First-principles data

formula	symmetry	functional	DOS near EF (about ±0.2 eV) [states/eV per atom]
Pb₂Si	No. 74	GGA-PBEsol	0.501